A nanosheet of monoclinic HfSeTe (space group Cm, No. 8) (1L) was studied in HSE06+D3(BJ), where its theoretical bandgap energy equals 0.46 eV.